DFT results

[r²SCAN] MgIn7La4Pt2Li2 (P1), under biaxial strain of -0.5% in the (001) plane: longest Li bond length in the first coordination shell = 3.392 Å, strain component in the direction normal to (001) = 0.418 %
[r²SCAN] Li4CdN2 (C2/m), under biaxial strain of -1.2% in the (0001) plane: longest Li bond length in the first coordination shell = 2.453 Å, strain component in the direction normal to (0001) = 0.285 %
[GGA-PBEsol] Li2NiBr5 (Cm), under biaxial strain of -1.6% in the (010) plane: longest Li bond length in the first coordination shell = 2.727 Å, strain component in the direction normal to (010) = 2.256 %
[HSE] Li2Au2SeS (C2/m), ε_biax = +1% in the (010) plane, all other strains zero (remark: doubtful: two programs disagree under PBEsol): longest Li bond length in the first coordination shell = 3.086 Å